DFT results

r2SCAN meta-GGA run on interstitial F at the coincidence interface of Al3Sc(111) with Si-terminated 3C-SiC(111), lowest-energy interstitial position, area per solute 1.16 nm², commensurate at 4:13 surface cells, twist angle of 13.9°, in-plane strains of 4.1% and 4.1% in SiC (remark: not checked against measurements; an idealized interface, with no sites tried inside the SiC) finished: segregation energy, E_seg, with the solute at an interstitial site in bulk Al3Sc as reference (negative for attraction) = -1.10 eV